Relaxed structures from a DFT study of the reaction O-H* + O-Ti(NEt2)3* → (O)2Ti(NEt2)2* + HNEt2 (later ligand exchange; following O-H* + Ti(NEt2)4 → O-Ti(NEt2)3* + HNEt2; the grafted Ti is bonded to one O of the surface) on hydroxylated anatase TiO2(001), with 4.7 terminal OH per nm²

They can include metastable forms and reference structures, such as a clean host or a free molecule. Learned potentials proposed many of the starting structures, and made any amorphous part.

A slab (C8H30N2O78Ti37), relaxed in r2SCAN+rVV10 with the first 63 atoms held:
155
Lattice="11.3252 0 0 0 11.3252 0 0 0 30" pbc="T T F"
H 8.209 0.358 6
H 1.219 0.565 6.51
H 5.074 3.08 6.616
O 7.602 0.597 6.709
H 11.316 2.146 6.725
O 0.296 0.587 6.818
O 3.492 0.589 6.821
H 3.692 1.567 6.768
H 7.426 2.144 6.76
O 11.254 3.138 6.787
O 4.137 3.077 6.883
O 7.269 3.125 6.881
O 0.017 5.879 7.621
O 3.733 5.895 7.627
O 7.56 5.909 7.598
O 11.28 9.149 7.622
O 3.805 9.166 7.598
O 7.571 9.197 7.658
Ti 11.31 4.165 8.206
Ti 3.755 10.856 8.22
Ti 7.536 10.867 8.233
Ti 3.772 4.221 8.28
Ti 7.527 4.213 8.252
Ti 11.322 10.812 8.269
Ti -0.001 7.499 8.414
Ti 3.772 7.538 8.405
Ti 7.549 7.511 8.417
O 5.666 11.151 8.643
O 1.909 3.917 8.657
O 9.411 4.004 8.693
O 9.453 11.131 8.65
O 5.644 4.198 8.778
O 5.663 7.532 8.775
O 9.434 7.519 8.785
O 1.884 7.566 8.78
O 1.871 10.9 8.752
O 3.765 3.738 10.233
O 7.541 3.722 10.218
O 11.323 3.737 10.187
O 7.551 11.246 10.197
O 11.315 11.25 10.237
O 3.781 11.277 10.204
O 3.774 7.502 10.328
O 7.546 7.479 10.333
O 11.324 7.494 10.337
Ti 1.874 3.714 10.639
Ti 9.431 3.734 10.633
Ti 5.655 11.305 10.639
Ti 9.438 11.298 10.65
Ti 5.659 3.75 10.664
Ti 1.887 7.501 10.727
Ti 5.658 7.518 10.728
Ti 9.437 7.509 10.728
Ti 1.89 11.271 10.658
O 1.876 1.839 11.058
O 5.665 1.846 11.059
O 9.434 1.844 11.06
O 1.883 5.615 11.093
O 5.657 5.631 11.125
O 9.435 5.617 11.103
O 1.894 9.389 11.119
O 5.66 9.404 11.093
O 9.427 9.398 11.096
O 5.633 11.291 12.613
O 9.44 11.29 12.626
O 1.88 3.729 12.676
O 5.666 3.729 12.691
O 9.42 3.728 12.683
O 1.889 7.514 12.663
O 5.665 7.514 12.702
O 9.432 7.505 12.691
O 1.88 11.293 12.654
Ti 1.883 9.415 13.039
Ti 5.65 9.414 13.028
Ti 9.436 9.41 13.026
Ti 5.642 1.836 13.094
Ti 9.417 1.849 13.096
Ti 1.873 1.858 13.109
Ti 1.892 5.614 13.09
Ti 5.684 5.588 13.125
Ti 9.435 5.588 13.124
O 3.766 9.421 13.435
O 7.544 9.436 13.409
O 11.322 9.408 13.432
O 7.532 1.825 13.504
O 11.306 1.845 13.537
O 3.751 1.855 13.544
O 0.002 5.612 13.538
O 3.799 5.627 13.541
O 7.549 5.633 13.589
O 5.647 1.467 15
O 9.409 1.545 15.036
O 1.907 6.089 14.965
O 1.88 9.377 14.998
O 5.659 9.424 14.971
O 9.43 9.391 14.972
O 1.855 1.635 15.072
O 9.46 5.796 15.099
O 5.66 5.718 15.169
Ti 7.543 9.374 15.324
Ti 3.77 9.411 15.358
Ti 11.318 9.403 15.353
Ti 7.516 1.317 15.477
Ti 3.763 1.398 15.524
Ti 11.301 1.412 15.507
Ti 0.031 6.1 15.494
Ti 3.782 6.091 15.483
Ti 7.573 6.022 15.591
O 7.53 7.724 16.104
O 3.84 7.76 16.139
O 11.303 11.053 16.139
O 11.285 7.777 16.163
O 3.741 11.027 16.171
O 7.559 10.973 16.162
O 7.421 2.333 16.913
O 3.856 2.466 16.917
O 11.171 2.542 16.92
H 0.238 4.024 16.872
O 0.381 5.021 16.875
O 3.325 4.978 16.882
H 3.707 3.453 16.962
H 2.361 4.987 17.056
O 7.737 5.151 17.16
H 10.423 2.694 17.6
H 9.608 0.488 18.025
Ti 7.786 3.622 18.133
H 5.356 5.12 18.423
H 5.668 1.019 18.943
H 9.889 5.149 18.872
C 9.218 0.628 19.034
H 8.129 0.663 18.964
N 9.483 3.099 18.951
N 6.423 3.628 19.422
H 11.239 4.176 19.386
C 5.35 4.619 19.392
H 4.381 4.11 19.458
C 10.152 4.29 19.502
H 4.298 1.864 19.639
H 9.487 11.071 19.617
C 9.792 1.871 19.69
H 10.886 1.778 19.755
C 5.285 1.46 19.865
C 6.232 2.542 20.377
H 6.406 6.233 20.368
C 5.483 5.663 20.495
H 4.643 6.36 20.459
H 5.173 0.672 20.613
H 7.206 2.097 20.604
H 9.428 1.944 20.723
C 9.811 4.597 20.956
H 8.728 4.65 21.098
H 10.241 5.559 21.239
H 5.863 2.953 21.326
H 5.498 5.204 21.485
H 10.209 3.845 21.637

A slab (C8H30N2O78Ti37), relaxed in r2SCAN+rVV10 with the first 63 atoms held:
155
Lattice="11.3252 0 0 0 11.3252 0 0 0 30" pbc="T T F"
H 8.209 0.358 6
H 1.219 0.565 6.51
H 5.074 3.08 6.616
O 7.602 0.597 6.709
H 11.316 2.146 6.725
O 0.296 0.587 6.818
O 3.492 0.589 6.821
H 3.692 1.567 6.768
H 7.426 2.144 6.76
O 11.254 3.138 6.787
O 4.137 3.077 6.883
O 7.269 3.125 6.881
O 0.017 5.879 7.621
O 3.733 5.895 7.627
O 7.56 5.909 7.598
O 11.28 9.149 7.622
O 3.805 9.166 7.598
O 7.571 9.197 7.658
Ti 11.31 4.165 8.206
Ti 3.755 10.856 8.22
Ti 7.536 10.867 8.233
Ti 3.772 4.221 8.28
Ti 7.527 4.213 8.252
Ti 11.322 10.812 8.269
Ti -0.001 7.499 8.414
Ti 3.772 7.538 8.405
Ti 7.549 7.511 8.417
O 5.666 11.151 8.643
O 1.909 3.917 8.657
O 9.411 4.004 8.693
O 9.453 11.131 8.65
O 5.644 4.198 8.778
O 5.663 7.532 8.775
O 9.434 7.519 8.785
O 1.884 7.566 8.78
O 1.871 10.9 8.752
O 3.765 3.738 10.233
O 7.541 3.722 10.218
O 11.323 3.737 10.187
O 7.551 11.246 10.197
O 11.315 11.25 10.237
O 3.781 11.277 10.204
O 3.774 7.502 10.328
O 7.546 7.479 10.333
O 11.324 7.494 10.337
Ti 1.874 3.714 10.639
Ti 9.431 3.734 10.633
Ti 5.655 11.305 10.639
Ti 9.438 11.298 10.65
Ti 5.659 3.75 10.664
Ti 1.887 7.501 10.727
Ti 5.658 7.518 10.728
Ti 9.437 7.509 10.728
Ti 1.89 11.271 10.658
O 1.876 1.839 11.058
O 5.665 1.846 11.059
O 9.434 1.844 11.06
O 1.883 5.615 11.093
O 5.657 5.631 11.125
O 9.435 5.617 11.103
O 1.894 9.389 11.119
O 5.66 9.404 11.093
O 9.427 9.398 11.096
O 1.879 11.29 12.644
O 5.642 11.292 12.617
O 9.445 11.291 12.625
O 1.891 3.732 12.679
O 5.672 3.735 12.689
O 9.403 3.733 12.682
O 1.872 7.51 12.676
O 5.651 7.517 12.697
O 9.455 7.507 12.69
Ti 1.871 9.412 13.043
Ti 5.646 9.418 13.024
Ti 9.457 9.411 13.027
Ti 1.864 1.844 13.115
Ti 5.652 1.841 13.091
Ti 9.441 1.846 13.1
Ti 1.878 5.601 13.097
Ti 5.661 5.593 13.11
Ti 9.447 5.586 13.116
O 3.762 9.44 13.432
O 7.549 9.434 13.398
O 0 9.453 13.449
O 7.537 1.825 13.506
O 3.771 1.862 13.537
O 11.308 1.89 13.531
O 3.791 5.647 13.54
O 11.319 5.616 13.55
O 7.54 5.676 13.566
O 1.884 1.51 15.03
O 5.67 1.488 15.014
O 9.393 1.498 15.026
O 1.903 5.972 15.012
O 1.884 9.348 15.004
O 9.429 9.345 14.974
O 5.661 9.379 14.964
O 9.436 5.766 15.105
O 5.653 5.686 15.157
Ti 7.548 9.349 15.297
Ti 3.767 9.394 15.35
Ti 11.32 9.399 15.395
Ti 7.534 1.293 15.46
Ti 3.765 1.371 15.496
Ti 11.307 1.393 15.546
Ti 7.56 6.02 15.524
Ti 0.018 6.066 15.535
Ti 3.779 6.063 15.497
O 3.836 7.729 16.129
O 7.519 7.694 16.089
O 7.551 10.953 16.128
O 11.292 7.74 16.187
O 3.781 11.001 16.168
O 11.295 10.979 16.231
O 11.251 2.526 16.806
H 0.2 3.966 16.849
O 3.831 2.459 16.88
H 3.718 3.451 16.95
O 0.265 4.989 16.936
O 7.467 2.243 17.005
O 3.413 4.984 16.971
O 7.647 5.101 17.126
H 2.46 4.988 17.176
H 10.11 3.217 18.039
Ti 7.59 3.638 18.09
H 5.618 6.145 18.441
H 9.33 1.265 18.905
N 9.53 3.331 18.894
H 4.375 1.779 18.987
H 9.853 5.386 19.012
H 0.454 1.787 19.131
N 6.339 3.655 19.49
C 5.801 6.079 19.513
H 6.826 1.629 19.577
C 9.688 2.028 19.601
C 10.052 4.513 19.637
H 11.139 4.432 19.706
H 6.843 6.352 19.698
H 4.434 4.46 19.81
C 11.123 1.723 20
C 4.737 1.778 20.015
C 5.481 4.692 20.039
H 5.164 6.815 20.005
C 6.154 2.332 20.089
H 11.176 0.708 20.394
H 4.728 0.753 20.389
H 9.027 2.024 20.469
H 4.049 2.361 20.629
H 0.162 2.4 20.774
H 8.34 4.685 20.956
C 9.431 4.671 21.011
H 6.489 2.372 21.138
H 5.577 4.672 21.137
H 9.762 5.612 21.45
H 9.726 3.868 21.689

A slab (C8H30N2O78Ti37), relaxed in r2SCAN+rVV10 with the first 63 atoms held:
155
Lattice="11.3252 0 0 0 11.3252 0 0 0 30" pbc="T T F"
H 8.209 0.358 6
H 1.219 0.565 6.51
H 5.074 3.08 6.616
O 7.602 0.597 6.709
H 11.316 2.146 6.725
O 0.296 0.587 6.818
O 3.492 0.589 6.821
H 3.692 1.567 6.768
H 7.426 2.144 6.76
O 11.254 3.138 6.787
O 4.137 3.077 6.883
O 7.269 3.125 6.881
O 0.017 5.879 7.621
O 3.733 5.895 7.627
O 7.56 5.909 7.598
O 11.28 9.149 7.622
O 3.805 9.166 7.598
O 7.571 9.197 7.658
Ti 11.31 4.165 8.206
Ti 3.755 10.856 8.22
Ti 7.536 10.867 8.233
Ti 3.772 4.221 8.28
Ti 7.527 4.213 8.252
Ti 11.322 10.812 8.269
Ti -0.001 7.499 8.414
Ti 3.772 7.538 8.405
Ti 7.549 7.511 8.417
O 5.666 11.151 8.643
O 1.909 3.917 8.657
O 9.411 4.004 8.693
O 9.453 11.131 8.65
O 5.644 4.198 8.778
O 5.663 7.532 8.775
O 9.434 7.519 8.785
O 1.884 7.566 8.78
O 1.871 10.9 8.752
O 3.765 3.738 10.233
O 7.541 3.722 10.218
O 11.323 3.737 10.187
O 7.551 11.246 10.197
O 11.315 11.25 10.237
O 3.781 11.277 10.204
O 3.774 7.502 10.328
O 7.546 7.479 10.333
O 11.324 7.494 10.337
Ti 1.874 3.714 10.639
Ti 9.431 3.734 10.633
Ti 5.655 11.305 10.639
Ti 9.438 11.298 10.65
Ti 5.659 3.75 10.664
Ti 1.887 7.501 10.727
Ti 5.658 7.518 10.728
Ti 9.437 7.509 10.728
Ti 1.89 11.271 10.658
O 1.876 1.839 11.058
O 5.665 1.846 11.059
O 9.434 1.844 11.06
O 1.883 5.615 11.093
O 5.657 5.631 11.125
O 9.435 5.617 11.103
O 1.894 9.389 11.119
O 5.66 9.404 11.093
O 9.427 9.398 11.096
O 1.881 11.29 12.647
O 5.632 11.29 12.613
O 9.447 11.293 12.628
O 1.89 3.731 12.679
O 5.673 3.733 12.689
O 9.403 3.732 12.683
O 1.876 7.511 12.672
O 5.657 7.515 12.699
O 9.45 7.508 12.689
Ti 1.872 9.412 13.043
Ti 5.645 9.416 13.025
Ti 9.456 9.413 13.027
Ti 1.864 1.846 13.117
Ti 5.64 1.837 13.086
Ti 9.441 1.85 13.103
Ti 1.881 5.604 13.096
Ti 5.671 5.59 13.114
Ti 9.445 5.589 13.116
O 0 9.444 13.446
O 3.763 9.428 13.433
O 7.548 9.44 13.398
O 7.532 1.816 13.505
O 3.766 1.863 13.537
O 11.306 1.883 13.535
O 3.798 5.642 13.545
O 11.322 5.612 13.543
O 7.542 5.667 13.572
O 1.884 1.526 15.038
O 5.66 1.466 15.002
O 9.387 1.542 15.041
O 1.903 6.007 14.997
O 1.884 9.347 15.003
O 5.661 9.399 14.965
O 9.429 9.353 14.972
O 9.443 5.791 15.092
O 5.662 5.679 15.171
Ti 7.548 9.366 15.298
Ti 3.767 9.384 15.352
Ti 11.32 9.4 15.391
Ti 7.523 1.31 15.45
Ti 3.764 1.36 15.506
Ti 7.566 6.03 15.542
Ti 0.02 6.077 15.522
Ti 3.783 6.057 15.494
Ti 11.309 1.397 15.552
O 3.846 7.724 16.134
O 7.514 7.714 16.086
O 7.562 10.977 16.128
O 11.29 7.748 16.19
O 3.771 10.991 16.172
O 11.291 10.986 16.222
O 11.262 2.517 16.829
H 0.182 3.957 16.839
O 3.858 2.432 16.902
H 3.717 3.42 16.933
O 3.363 4.95 16.927
O 0.273 4.981 16.905
O 7.373 2.302 16.979
H 2.4 4.947 17.094
O 7.735 5.156 17.151
H 10.097 2.99 18.02
Ti 7.622 3.652 18.078
H 5.763 6.376 18.5
H 8.942 1.135 18.889
N 9.516 3.139 18.877
H 10.162 5.108 19.027
H 0.861 3.592 19.134
H 3.632 3.656 19.142
H 5.506 1.963 19.276
H 10.548 1.419 19.525
C 9.523 1.798 19.534
N 6.387 3.827 19.474
H 4.421 5.848 19.509
C 5.459 6.173 19.528
C 10.185 4.216 19.656
C 5.454 2.815 19.961
C 0.3 3.891 20.02
C 4.003 3.263 20.087
H 7.402 5.529 20.144
H 5.525 7.108 20.089
C 6.379 5.128 20.151
H 3.389 2.405 20.363
H 0.777 4.778 20.439
H 9.588 4.413 20.55
H 0.37 3.091 20.759
C 8.959 1.81 20.94
H 5.795 2.461 20.947
H 3.883 4.026 20.859
H 7.974 2.278 20.966
H 6.133 4.966 21.209
H 8.859 0.785 21.298
H 9.607 2.342 21.637

A slab (C8H30N2O78Ti37), relaxed in r2SCAN+rVV10 with the first 63 atoms held:
155
Lattice="11.3252 0 0 0 11.3252 0 0 0 30" pbc="T T F"
H 8.209 0.358 6
H 1.219 0.565 6.51
H 5.074 3.08 6.616
O 7.602 0.597 6.709
H 11.316 2.146 6.725
O 0.296 0.587 6.818
O 3.492 0.589 6.821
H 3.692 1.567 6.768
H 7.426 2.144 6.76
O 11.254 3.138 6.788
O 4.137 3.077 6.883
O 7.269 3.125 6.881
O 0.017 5.879 7.621
O 3.733 5.895 7.627
O 7.56 5.909 7.598
O 11.28 9.149 7.622
O 3.805 9.166 7.598
O 7.571 9.197 7.658
Ti 11.31 4.165 8.206
Ti 3.755 10.856 8.22
Ti 7.536 10.867 8.233
Ti 3.772 4.221 8.28
Ti 7.527 4.213 8.252
Ti 11.322 10.812 8.269
Ti -0.001 7.499 8.414
Ti 3.772 7.538 8.405
Ti 7.549 7.511 8.417
O 9.453 11.131 8.65
O 5.666 11.151 8.643
O 1.91 3.917 8.657
O 9.411 4.004 8.693
O 5.644 4.198 8.778
O 5.663 7.532 8.775
O 9.434 7.519 8.785
O 1.884 7.566 8.78
O 1.871 10.9 8.752
O 3.765 3.738 10.233
O 7.541 3.722 10.218
O 11.323 3.737 10.187
O 7.551 11.246 10.197
O 11.315 11.25 10.237
O 3.781 11.277 10.204
O 3.774 7.502 10.328
O 7.546 7.479 10.333
O 11.324 7.494 10.337
Ti 1.874 3.714 10.639
Ti 9.431 3.734 10.633
Ti 5.655 11.305 10.639
Ti 9.438 11.298 10.65
Ti 5.659 3.75 10.664
Ti 1.887 7.501 10.727
Ti 5.658 7.518 10.728
Ti 9.437 7.51 10.728
Ti 1.89 11.271 10.658
O 1.876 1.839 11.058
O 5.665 1.846 11.06
O 9.434 1.844 11.06
O 1.883 5.615 11.093
O 5.657 5.632 11.125
O 9.435 5.617 11.103
O 1.894 9.389 11.119
O 5.66 9.404 11.093
O 9.427 9.398 11.096
O 5.637 11.291 12.616
O 9.436 11.289 12.624
O 1.885 3.729 12.676
O 5.665 3.73 12.691
O 9.417 3.727 12.682
O 1.887 7.516 12.66
O 5.666 7.513 12.702
O 9.432 7.505 12.691
O 1.883 11.293 12.654
Ti 1.883 9.415 13.039
Ti 5.652 9.414 13.029
Ti 9.434 9.409 13.027
Ti 5.649 1.836 13.097
Ti 9.414 1.846 13.094
Ti 1.879 1.858 13.108
Ti 1.889 5.615 13.086
Ti 5.683 5.588 13.128
Ti 9.433 5.587 13.122
O 3.766 9.416 13.435
O 7.544 9.433 13.412
O 11.322 9.409 13.433
O 7.533 1.828 13.508
O 11.308 1.844 13.529
O 3.757 1.851 13.547
O 0.001 5.607 13.533
O 3.797 5.626 13.542
O 7.547 5.63 13.591
O 5.654 1.486 15.014
O 9.411 1.528 15.026
O 1.9 6.116 14.954
O 1.879 9.376 14.998
O 5.659 9.424 14.973
O 9.43 9.396 14.973
O 1.857 1.637 15.068
O 9.462 5.805 15.094
O 5.656 5.717 15.174
Ti 7.543 9.373 15.33
Ti 3.77 9.409 15.357
Ti 11.318 9.405 15.355
Ti 7.522 1.321 15.495
Ti 3.765 1.4 15.527
Ti 11.3 1.41 15.491
Ti 0.03 6.107 15.487
Ti 3.773 6.092 15.48
Ti 7.573 6.017 15.592
O 7.532 7.722 16.108
O 3.839 7.76 16.142
O 11.307 11.056 16.14
O 11.28 7.781 16.167
O 3.741 11.027 16.165
O 7.558 10.971 16.172
O 7.481 2.327 16.938
O 3.839 2.465 16.926
O 11.161 2.558 16.891
H 0.219 4.022 16.856
O 0.389 5.018 16.862
O 3.275 4.972 16.855
H 3.664 3.448 16.951
H 2.305 4.983 17.011
O 7.758 5.129 17.144
H 10.441 2.644 17.606
H 5.395 4.826 18.082
Ti 7.843 3.626 18.164
H 10.865 0.529 18.477
H 9.97 5.697 18.552
N 9.505 3.013 18.994
H 8.558 1.149 19.136
C 5.332 4.514 19.125
H 4.399 3.946 19.208
H 6.023 0.911 19.304
N 6.461 3.635 19.434
H 0.108 3.814 19.355
C 10.65 0.817 19.505
H 4.497 1.738 19.566
C 9.395 1.68 19.607
C 9.966 5.37 19.592
C 10.404 3.92 19.718
H 4.419 6.362 19.761
H 0.196 1.34 19.905
H 6.186 6.357 19.861
C 5.438 1.463 20.043
H 8.962 5.511 20.007
C 5.289 5.752 20.012
H 10.648 6.023 20.139
H 10.509 11.23 20.088
C 6.201 2.698 20.518
H 9.14 1.801 20.669
H 10.409 3.629 20.777
H 5.221 0.8 20.884
H 7.148 2.399 20.972
H 5.228 5.486 21.069
H 5.634 3.211 21.305

A slab (C8H30N2O78Ti37), relaxed in r2SCAN+rVV10 with the first 63 atoms held:
155
Lattice="11.3252 0 0 0 11.3252 0 0 0 30" pbc="T T F"
H 8.209 0.358 6
H 1.219 0.565 6.51
H 5.074 3.08 6.616
O 7.602 0.597 6.709
H 11.316 2.146 6.725
O 0.296 0.587 6.818
O 3.492 0.589 6.821
H 3.692 1.567 6.768
H 7.426 2.144 6.76
O 11.254 3.138 6.788
O 4.137 3.077 6.883
O 7.269 3.125 6.881
O 0.017 5.879 7.621
O 3.733 5.895 7.627
O 7.56 5.909 7.598
O 11.28 9.149 7.622
O 3.805 9.166 7.598
O 7.571 9.197 7.658
Ti 11.31 4.165 8.206
Ti 3.755 10.856 8.22
Ti 7.536 10.867 8.233
Ti 3.772 4.221 8.28
Ti 7.527 4.213 8.252
Ti 11.322 10.812 8.269
Ti -0.001 7.499 8.414
Ti 3.772 7.538 8.405
Ti 7.549 7.511 8.417
O 9.453 11.131 8.65
O 5.666 11.151 8.643
O 1.91 3.917 8.657
O 9.411 4.004 8.693
O 5.644 4.198 8.778
O 5.663 7.532 8.775
O 9.434 7.519 8.785
O 1.884 7.566 8.78
O 1.871 10.9 8.752
O 3.765 3.738 10.233
O 7.541 3.722 10.218
O 11.323 3.737 10.187
O 7.551 11.246 10.197
O 11.315 11.25 10.237
O 3.781 11.277 10.204
O 3.774 7.502 10.328
O 7.546 7.479 10.333
O 11.324 7.494 10.337
Ti 1.874 3.714 10.639
Ti 9.431 3.734 10.633
Ti 5.655 11.305 10.639
Ti 9.438 11.298 10.65
Ti 5.659 3.75 10.664
Ti 1.887 7.501 10.727
Ti 5.658 7.518 10.728
Ti 9.437 7.51 10.728
Ti 1.89 11.271 10.658
O 1.876 1.839 11.058
O 5.665 1.846 11.06
O 9.434 1.844 11.06
O 1.883 5.615 11.093
O 5.657 5.632 11.125
O 9.435 5.617 11.103
O 1.894 9.389 11.119
O 5.66 9.404 11.093
O 9.427 9.398 11.096
O 1.885 11.287 12.646
O 5.659 11.306 12.636
O 9.431 11.281 12.601
O 1.881 3.723 12.671
O 5.65 3.734 12.693
O 9.443 3.723 12.682
O 1.897 7.498 12.696
O 5.661 7.533 12.676
O 9.432 7.506 12.698
Ti 1.886 9.405 13.04
Ti 5.66 9.429 13.029
Ti 9.438 9.402 13.028
Ti 1.872 1.849 13.089
Ti 9.437 1.832 13.064
Ti 5.652 1.868 13.109
Ti 1.891 5.594 13.128
Ti 5.66 5.625 13.115
Ti 9.446 5.579 13.129
O 3.775 9.429 13.433
O 7.548 9.44 13.428
O 11.324 9.406 13.427
O 3.762 1.824 13.546
O 11.315 1.835 13.492
O 7.542 1.855 13.522
O 7.555 5.614 13.549
O 0.004 5.623 13.582
O 3.776 5.606 13.558
O 9.442 1.366 14.944
O 1.835 1.606 15.045
O 5.666 6.034 15.018
O 1.887 9.406 14.988
O 5.663 9.402 14.986
O 9.437 9.461 14.978
O 5.67 1.691 15.084
O 1.914 5.813 15.102
O 9.424 5.769 15.112
Ti 7.552 9.448 15.343
Ti 3.773 9.426 15.351
Ti 11.322 9.39 15.352
Ti 3.749 1.433 15.507
Ti 7.566 1.433 15.473
Ti 11.301 1.354 15.463
Ti 3.779 6.091 15.539
Ti 7.561 6.1 15.513
Ti 0.008 6.039 15.572
O 7.614 7.789 16.111
O 11.305 7.756 16.137
O 3.78 11.062 16.145
O 7.509 11.081 16.147
O 3.752 7.782 16.152
O 0.026 11.023 16.162
O 10.921 2.514 16.832
O 7.945 2.581 16.805
O 3.621 2.523 16.883
H 7.713 3.537 16.923
H 9.959 2.564 17.011
H 3.675 3.511 16.951
O 0.051 5.056 17.034
O 4.114 5.06 16.994
O 7.217 5.099 16.992
H 11.318 4.065 17.06
H 6.008 9.297 17.782
H 5.613 2.515 18.037
Ti 5.682 5.259 18.067
H 7.641 7.512 18.647
C 6.416 9.276 18.795
H 7.307 9.905 18.819
N 5.692 6.899 18.944
H 4.001 8.149 18.904
C 5.775 2.602 19.115
H 3.664 6.453 19.132
C 6.762 7.849 19.203
H 6.717 2.077 19.317
C 4.356 7.253 19.426
H 4.528 0.887 19.496
N 5.916 4.016 19.46
H 5.673 9.725 19.457
H 3.677 2.428 19.596
C 4.614 1.923 19.83
H 8.43 5.042 19.952
H 8.446 3.295 20.189
H 7.032 7.827 20.268
C 8.095 4.238 20.611
C 6.573 4.254 20.74
H 4.752 1.922 20.913
C 4.269 7.45 20.935
H 6.253 5.224 21.124
H 3.249 7.722 21.211
H 4.931 8.247 21.275
H 6.251 3.498 21.465
H 4.532 6.535 21.467
H 8.568 4.371 21.586
